Computed values

LuS$_2$ (C2/m, No. 12) (temperature: 300) was studied in r²SCAN, where its highest principal lattice thermal conductivity (LTC) at 300 K from an r2SCAN phonon BTE calculation equals 6.64 W/m·K, its average LTC at 300 K excluding isotope scattering, from r2SCAN Boltzmann transport calculations equals 4.83 W/m·K, its r2SCAN BTE 4ph share of heat-carrying phonon scattering at T = 300 K equals 15.9 %, its phonon mean free path at 50% cumulative lattice thermal conductivity at 300 K (BTE, r2SCAN) equals 19.5 nm, its a-axis lattice thermal conductivity at 300 K (r2SCAN, phonon BTE) equals 1.52 W/m·K and its r2SCAN lattice thermal conductivity κ$_L$ in the b direction at 300 K from the phonon Boltzmann equation equals 6.37 W/m·K.
Sn$_2$Cu$_3$Sb (P6$_3$/mmc, No. 194) was studied in r²SCAN+rVV10, where its ω$_p$ (E ∥ a) equals 7.79 eV, its ω$_p$,b equals 7.79 eV, its Drude plasma frequency for E ∥ c equals 6.67 eV and its ω$_p$ (maximum over directions) equals 7.79 eV.
BeNaB$_3$O$_6$ (Pna2$_1$, No. 33) was studied in DD-RSH-CAM, where its computed E$_g$ equals 10.15 eV.
Within r²SCAN+rVV10, Ga$_4$Na$_3$CsSb$_{16}$ (P2$_1$/m, No. 11) is found to have a formation energy per atom of -0.24 eV per atom.
Within r²SCAN, MoTi$_7$N$_8$ (R3m, No. 160) is found to have a V/N of 9.6 Å³/atom.
Cu3TiTa3O11 (C2) was studied in r²SCAN+U, where its net spin moment equals 0.00 μ_B/atom.
Within r²SCAN+rVV10, AgLuS$_2$ (I4$_1$md, No. 109) is found to have a net spin moment of 0.00 μ_B/atom.
Al$_2$MgAs$_2$S (Cmc2$_1$, No. 36) was studied in HSE06, where its computed minimum direct band gap equals 3.23 eV and its ρ$_{calc}$ equals 3.14 g cm⁻³.
Within HSE06, InAsS$_4$ (I$\bar{4}$, No. 82) (window: 150 450) is found to have a position of the strongest Raman peak between 150 and 450 cm⁻¹ (HSE06) of 264 cm-1, a dS/dΩ of the strongest Raman line within 150–450 cm⁻¹ (HSE06) of 1215.7 10⁻⁹ per cm and steradian, a HSE06 differential Raman cross section per unit volume summed over all non-LO lines between 150 and 450 cm⁻¹ of 2053.3 10⁻⁹ per cm and steradian, a Raman area ratio A$_{peak}$/A$_{total}$ (strongest peak within 150–450 cm⁻¹ over full spectrum, HSE06) of 36 % and a highest Γ-point phonon frequency without LO–TO splitting (HSE06) of 424 cm-1.
Ti$_3$Al$_2$Si$_2$O$_{13}$ (P312, No. 149) (temperature: 300) was studied in r²SCAN, where its highest principal lattice thermal conductivity (LTC) at 300 K from an r2SCAN phonon BTE calculation equals 8.78 W/m·K, its average LTC at 300 K excluding isotope scattering, from r2SCAN Boltzmann transport calculations equals 8.06 W/m·K, its r2SCAN BTE 4ph share of heat-carrying phonon scattering at T = 300 K equals 5.0 %, its phonon mean free path at 50% cumulative lattice thermal conductivity at 300 K (BTE, r2SCAN) equals 105.1 nm, its a-axis lattice thermal conductivity at 300 K (r2SCAN, phonon BTE) equals 8.78 W/m·K and its r2SCAN lattice thermal conductivity κ$_L$ in the b direction at 300 K from the phonon Boltzmann equation equals 8.78 W/m·K.
BiY$_4$Se$_3$ (Pm$\bar{3}$m, No. 221) was studied in r²SCAN+rVV10, where its ρ$_{calc}$ equals 6.48 g cm⁻³, its decomposition energy (negative if stable) equals 55 meV/atom, its cohesive energy per atom equals 5.26 eV per atom and its density of states at the Fermi energy equals 0.44 per eV per atom.
Within r²SCAN+DMFT at 600 K with no U on the anions, VMg$_4$O$_5$ (I4/m, No. 87) is found to have a DMFT absorption onset (α = 5 μm⁻¹) in the insulating state of 4.2 eV, a solar absorptance α$_s$ of the 200 nm insulating film (DMFT) of 0.00 %, a DMFT absorption coefficient at 633 nm of 0.0 per μm, a reflectivity at 633 nm (DMFT) of 8 % and a computed paramagnetic bandgap E$_g$ in the dynamical mean-field theory optics calculation of 2.5 eV.
Within r²SCAN, BiVNb$_2$ (P4$_2$/mmc, No. 131) is found to have a maximum local magnetic moment of 1.37 μ_B, a saturation magnetisation μ_0M_s of 0.00 T, an absolute spin polarisation at the Fermi level of 0.00 % and a ferromagnetic stabilization energy relative to the lowest competing magnetic order of -54 meV per magnetic atom.
K7CN2 (C2/m) was studied in PBEsol, where its bulk modulus K equals 5 GPa.
Within r²SCAN+rVV10, SnBi$_3$Ba$_3$KO$_{12}$ (R$\bar{3}$m, No. 166) is found to have a ρ$_{calc}$ of 7.51 g cm⁻³, a decomposition energy (negative if stable) of 13 meV/atom, a cohesive energy per atom of 4.66 eV per atom and a density of states at the Fermi energy of 0.07 per eV per atom.
Within the Boltzmann equation for a metal (on r²SCAN's electron-phonon coupling, with PBEsol's spin-orbit correction), PtLi$_2$Si (F$\bar{4}$3m, No. 216) (spin-orbit: if heavy) is found to have a resistivity due to electron-phonon scattering at 300 K of 10.84 micro-ohm cm, a lowest principal value of ρ$_e$-ph at 300 K from r2SCAN with any correction for spin-orbit interaction of 10.84 micro-ohm cm, a r2SCAN electrical resistivity anisotropy ratio (max/min, including any SOC correction) of 1.00, a r2SCAN electron mean free path at 300 K, including any spin-orbit correction of 8.2 nm, a Drude momentum relaxation time of electrons at 300 K in r2SCAN, with any spin-orbit coupling correction included of 8.1 fs and an electrical resistivity of a square nanowire 8 nm wide at 300 K (r2SCAN, with any SOC correction) of 21.4 micro-ohm cm.
Within r²SCAN, HfGeAs (P4/nmm) is found to have an electrical resistivity of a square nanowire 8 nm wide at 300 K (r2SCAN) of 31.8 micro-ohm cm.
Within r²SCAN+rVV10, AlSi4C4N (R3m) (remark: or more) is found to have a maximum eigenvalue of the hole effective-mass tensor of 50 m_e.
Within r²SCAN, Cu2HgSiTeS3 (Cm) is found to have an a-axis lattice thermal conductivity at 300 K (r2SCAN, phonon BTE) of 1.18 W/m·K, a r2SCAN lattice thermal conductivity κ$_L$ in the b direction at 300 K from the phonon Boltzmann equation of 1.04 W/m·K, a κ$_{ph}$ ∥ c (300 K, BTE, r2SCAN) of 0.89 W/m·K, a phonon mean free path at 50% cumulative lattice thermal conductivity at 300 K (BTE, r2SCAN) of 24.9 nm, an average LTC at 300 K excluding isotope scattering, from r2SCAN Boltzmann transport calculations of 1.00 W/m·K and a r2SCAN BTE 4ph share of heat-carrying phonon scattering at T = 300 K of 28.6 %.
Within r²SCAN+rVV10, TiNa$_2$Cl$_6$ (P$\bar{3}$m1, No. 164) is found to have a formation energy per atom of -1.98 eV per atom.
Sn$_3$Ti$_4$ZrO$_{16}$ (Pc, No. 7) was studied in TASK, where its TASK-calculated energy separation between the lowest direct gap and the fundamental gap equals 0.00 eV.
Mg3N2 (P63/mmc) was studied in r²SCAN, where its net spin moment equals 0.00 μ_B/atom.
VSrLiO$_4$ (I$\bar{4}$, No. 82) was studied in DD-RSH-CAM with spin-orbit coupling, where its computed difference between the lowest direct and fundamental band gaps (E$_{dir}$ − E$_g$) in DD-RSH-CAM equals 0.00 eV.
Within r²SCAN, Ga$_2$ZnHf (P4/mmm, No. 123) is found to have an electrical resistivity due to phonon scattering at 300 K in the direction of highest conductivity, calculated with r²SCAN of 7.86 micro-ohm cm, a ρ$_{max}$/ρ$_{min}$ over crystal directions in r2SCAN of 1.11, a phonon-limited resistivity at 77 K from the Ziman formula (r2SCAN) of 1.37 micro-ohm cm, a temperature coefficient of the phonon-limited resistivity at 300 K in r2SCAN of 0.358 % per K, a τ$_{Drude}$ (300 K, r2SCAN) of 14.5 fs and a plasma energy ħω_p (r2SCAN) of 6.34 eV.